According to scalar-relativistic MP2, a pair of neutral V and Xe atoms in vacuum (pair energy minus the sum of the isolated-atom energies, lowest state found) (remark: not checked against measurements) has a pair interaction energy at an interatomic distance of 0.4 Å of 3773.6 eV, a pair interaction energy at an interatomic distance of 0.45 Å of 2742.9 eV, a pair interaction energy at an interatomic distance of 0.5 Å of 2010.5 eV, a pair interaction energy at an interatomic distance of 0.6 Å of 1100.3 eV, a pair interaction energy at an interatomic distance of 0.7 Å of 650.8 eV and a pair interaction energy at an interatomic distance of 0.8 Å of 412.4 eV.
At the scalar-relativistic MP2 level, an isolated pair of neutral N and Ti atoms (lowest electronic state found, relative to the separate atoms) (remark: not checked against measurements) shows a pair interaction energy at an interatomic distance of 1.4 Å of -5.029 eV.
According to scalar-relativistic MP2, a pair of neutral Co and Pb atoms in vacuum (pair energy minus the sum of the isolated-atom energies, lowest state found) (remark: not checked against measurements; lacks spin-orbit coupling, which matters here; less sure, as one determinant describes the pair poorly; far from CCSD(T), as second order isn't enough) has a pair interaction energy at an interatomic distance of 1.8 Å of 0.528 eV.
According to scalar-relativistic Hartree-Fock, a pair of neutral C and F atoms in vacuum (pair energy minus the sum of the isolated-atom energies, lowest state found) (remark: not checked against measurements) has a pair interaction energy at an interatomic distance of 0.05 Å of 11174.3 eV, a pair interaction energy at an interatomic distance of 0.07 Å of 7157.1 eV, a pair interaction energy at an interatomic distance of 0.1 Å of 4291.7 eV, a pair interaction energy at an interatomic distance of 0.125 Å of 3021.2 eV, a pair interaction energy at an interatomic distance of 0.15 Å of 2216.7 eV and a pair interaction energy at an interatomic distance of 0.2 Å of 1303.3 eV.
According to scalar-relativistic MP2, a pair of neutral H and V atoms in vacuum (pair energy minus the sum of the isolated-atom energies, lowest state found) (remark: not checked against measurements) has a pair interaction energy at an interatomic distance of 0.6 Å of 37.30 eV, a pair interaction energy at an interatomic distance of 0.7 Å of 21.87 eV, a pair interaction energy at an interatomic distance of 0.8 Å of 12.92 eV, a pair interaction energy at an interatomic distance of 0.9 Å of 7.446 eV, a pair interaction energy at an interatomic distance of 1 Å of 3.889 eV and a pair interaction energy at an interatomic distance of 1.1 Å of 1.522 eV.
At the scalar-relativistic LDA level, a pair of neutral Cd and Hf atoms in vacuum (pair energy minus the sum of the isolated-atom energies, lowest state found) (remark: not checked against measurements; lacks spin-orbit coupling, which matters here) shows a pair interaction energy at an interatomic distance of 1.8 Å of 8.877 eV, a pair interaction energy at an interatomic distance of 2 Å of 3.553 eV, a pair interaction energy at an interatomic distance of 2.2 Å of 1.011 eV, a pair interaction energy at an interatomic distance of 2.4 Å of -0.156 eV, a pair interaction energy at an interatomic distance of 2.6 Å of -0.626 eV and a pair interaction energy at an interatomic distance of 2.8 Å of -0.749 eV.
At the scalar-relativistic MP2 level, an isolated pair of neutral Cu and Zr atoms (lowest electronic state found, relative to the separate atoms) (remark: not checked against measurements; less sure, as one determinant describes the pair poorly) shows a pair interaction energy at an interatomic distance of 1.6 Å of 6.000 eV, a pair interaction energy at an interatomic distance of 1.8 Å of 1.468 eV and a pair interaction energy at an interatomic distance of 2 Å of -0.510 eV.
At the scalar-relativistic PBE0 level, a pair of neutral Si and S atoms in vacuum (pair energy minus the sum of the isolated-atom energies, lowest state found) (remark: not checked against measurements) shows a pair interaction energy at an interatomic distance of 1.5 Å of -0.297 eV and a pair interaction energy at an interatomic distance of 1.6 Å of -3.283 eV.
At the scalar-relativistic CCSD(T) level, an isolated pair of neutral C and Au atoms (lowest electronic state found, relative to the separate atoms) (remark: not checked against measurements) shows a pair interaction energy at an interatomic distance of 0.2 Å of 7468.2 eV, a pair interaction energy at an interatomic distance of 0.25 Å of 4609.8 eV, a pair interaction energy at an interatomic distance of 0.3 Å of 3022.1 eV, a pair interaction energy at an interatomic distance of 0.35 Å of 2039.7 eV, a pair interaction energy at an interatomic distance of 0.4 Å of 1418.5 eV and a pair interaction energy at an interatomic distance of 0.45 Å of 1017.4 eV.
According to scalar-relativistic Hartree-Fock, a pair of neutral Fe and Os atoms in vacuum (pair energy minus the sum of the isolated-atom energies, lowest state found) (remark: not checked against measurements; lacks spin-orbit coupling, which matters here) has a pair interaction energy at an interatomic distance of 1.6 Å of 12.23 eV, a pair interaction energy at an interatomic distance of 1.8 Å of 5.649 eV and a pair interaction energy at an interatomic distance of 2 Å of 2.190 eV.
According to scalar-relativistic LDA, a pair of neutral P and Lu atoms in vacuum (pair energy minus the sum of the isolated-atom energies, lowest state found) (remark: not checked against measurements) has a pair interaction energy at an interatomic distance of 1.2 Å of 45.50 eV, a pair interaction energy at an interatomic distance of 1.3 Å of 28.40 eV, a pair interaction energy at an interatomic distance of 1.4 Å of 17.62 eV, a pair interaction energy at an interatomic distance of 1.5 Å of 10.59 eV, a pair interaction energy at an interatomic distance of 1.6 Å of 5.652 eV and a pair interaction energy at an interatomic distance of 1.8 Å of -0.400 eV.
At the scalar-relativistic PBE0 level, a pair of neutral Li and Fe atoms in vacuum (pair energy minus the sum of the isolated-atom energies, lowest state found) (remark: not checked against measurements) shows a pair interaction energy at an interatomic distance of 1.3 Å of 3.865 eV, a pair interaction energy at an interatomic distance of 1.4 Å of 2.559 eV, a pair interaction energy at an interatomic distance of 1.5 Å of 1.615 eV, a pair interaction energy at an interatomic distance of 1.6 Å of 0.908 eV, a pair interaction energy at an interatomic distance of 1.8 Å of -0.024 eV and a pair interaction energy at an interatomic distance of 2 Å of -0.512 eV.
According to scalar-relativistic ωB97M-V, a pair of neutral Ti and Fe atoms in vacuum (pair energy minus the sum of the isolated-atom energies, lowest state found) (remark: not checked against measurements) has a pair interaction energy at an interatomic distance of 1.1 Å of 26.71 eV, a pair interaction energy at an interatomic distance of 1.2 Å of 13.42 eV, a pair interaction energy at an interatomic distance of 1.3 Å of 5.989 eV, a pair interaction energy at an interatomic distance of 1.4 Å of 2.197 eV and a pair interaction energy at an interatomic distance of 1.5 Å of 0.551 eV.
According to scalar-relativistic LDA, a pair of neutral Kr and W atoms in vacuum (pair energy minus the sum of the isolated-atom energies, lowest state found) (remark: not checked against measurements) has a pair interaction energy at an interatomic distance of 0.8 Å of 550.7 eV, a pair interaction energy at an interatomic distance of 0.9 Å of 342.2 eV and a pair interaction energy at an interatomic distance of 1 Å of 217.6 eV.
At the scalar-relativistic CCSD(T) level, a pair of neutral Mn and Pb atoms in vacuum (pair energy minus the sum of the isolated-atom energies, lowest state found) (remark: not checked against measurements) shows a pair interaction energy at an interatomic distance of 0.35 Å of 7432.3 eV, a pair interaction energy at an interatomic distance of 0.8 Å of 473.7 eV and a pair interaction energy at an interatomic distance of 0.9 Å of 297.6 eV.
According to scalar-relativistic PBE0, a pair of neutral Li and Zn atoms in vacuum (pair energy minus the sum of the isolated-atom energies, lowest state found) (remark: not checked against measurements) has a pair interaction energy at an interatomic distance of 0.3 Å of 750.0 eV, a pair interaction energy at an interatomic distance of 0.35 Å of 512.7 eV, a pair interaction energy at an interatomic distance of 0.4 Å of 366.4 eV, a pair interaction energy at an interatomic distance of 0.45 Å of 271.0 eV, a pair interaction energy at an interatomic distance of 0.5 Å of 205.1 eV and a pair interaction energy at an interatomic distance of 0.6 Å of 120.8 eV.